Simulation summary

With r2SCAN+SOC, we obtain for an intermetallic TaW2Mo8(110) slab (space group C2/m, monoclinic) (thickness t = 4.1 Å) (remark: doubtful: it includes the strain energy of another functional's geometry) a surface energy per unit area of 3.28 J m-2.